Computed values

crystal	space group	functional	density [g/cm³]	mean distance to the nearest neighbour [Å]	lattice constant a [Å]	lattice constant c [Å]	mean distance from the Na site to its first shell of neighbours [Å]
Na7TaO6	R3	DFT (r2SCAN)	4.020	2.148	6.393	15.33	2.312